EAM (force field) predicts that NiPtAgCuAl₄ (Pmm2, #25) has a lowest optical phonon frequency at Γ (imaginary shown as negative) of 83.09 cm^-1. GGA-PBEsol gives Pb₂Zn₃S₂Se₃ (Imm2, #44) a lowest optical phonon frequency at Γ (imaginary shown as negative) of -36.13 cm^-1. rVV10 predicts that C10H2F4O2S (P-1) (at 1 GPa) has a lowest optical phonon frequency at Γ (imaginary shown as negative) of 57.44 cm^-1. HISS gives RbNaIrF₆ (P312, #149) a lowest optical phonon frequency at Γ (imaginary shown as negative) of -298.1 cm^-1. SevenNet-0 (machine-learned potential) predicts that Sn₂LaTaO₆ (R3̄, #148) has a lowest optical phonon frequency at Γ (imaginary shown as negative) of -53.85 cm^-1. PET-OMAD-S (machine-learned potential) predicts that SrZnIn (C2/m, #12) has a lowest optical phonon frequency at Γ (imaginary shown as negative) of 57.64 cm^-1. SevenNet-0 (machine-learned potential) gives HfCuGa₂ (Cmcm, #63) a lowest optical phonon frequency at Γ (imaginary shown as negative) of 34.86 cm^-1. HSE predicts that La₂Rh₃Zn (R3̄m, #166) has a lowest optical phonon frequency at Γ (imaginary shown as negative) of 66.42 cm^-1.